{"formula": "B1 BaTe", "case": "using the r2SCAN-rVV10 relaxed structure", "xc": "r2SCAN+rVV10 with independent particles and HSE06's gap, where absorption reaches 1 per μm", "remark": "by direct transitions alone, 0.41 eV above the indirect gap", "calculated optical energy gap [eV]": 2.71}
{"formula": "zinc-blende InAs", "sg": "F4̄3m", "xc": "r2SCAN+D4", "zone-center TO phonon frequency [cm⁻¹]": 213, "experiment": "zone-centre TO phonon 218 cm⁻¹ (table mostly at 300 K)"}
{"formula": "GdCd₄O(BO₃)₃", "sg": "Cm", "xc": "B3LYP", "calculated Eg (direct) [eV]": 3.94}
{"formula": "KB₃O₅", "sg": "P2₁/c", "xc": "PET-MAD (a learned potential that was trained on r2SCAN), at its own relaxed structure and not DFT's", "atomic volume [Å^3/atom]": 12}